First-principles data

(100)-oriented Ga5 Ni1 Sc1 surface (P4/mmm, No. 123), non-spin-polarized
functional: r²SCAN
surface energy: 1.1 J/m2

(001)-oriented Ca2 Hg5 In1 surface (Pmmn, No. 59)
functional: r²SCAN
adsorption energy of O by r2SCAN: -0.34 eV
adsorption energy of CO by r2SCAN: -0.50 eV
adsorption energy of O less that of CO by r2SCAN: 0.17 eV

Cd3 Se4 Te1 Zn2 (Imm2, No. 44), Na<sub>Cd</sub>
functional: the study of a defect (r2SCAN+rVV10, against HSE06's band edges, with one trapped carrier's self-interaction removed)
defect's formation energy in mid-gap, under the growth that favours it: 0.47 eV

(0001)-oriented Ca1 Cu1 Sb1 surface (P6<sub>3</sub>/mmc, No. 194)
functional: r²SCAN
surface energy: 0.9 J/m2

RbBiO2 (C2/c)
functional: r²SCAN
density: 6.34 g/cm³
energy above competing phases: -27 meV/atom
cohesive energy: 3.64 eV/atom

In1 Li1 S6 Zr2 (I4<sub>1</sub>/amd, No. 141)
functional: r2SCAN+rVV10
formation energy: -1.5 eV/atom

Cs8 I6 Pd1 (I4/mmm, No. 139)
functional: r2SCAN+rVV10
net magnetic moment: 0.0 μB/atom

Ca2 La1 Mo1 N1 O5 (Cmc2<sub>1</sub>, No. 36)
functional: HSE
theoretical least direct gap: 4.48 eV
theoretical band gap with spin-orbit coupling: 4.37 eV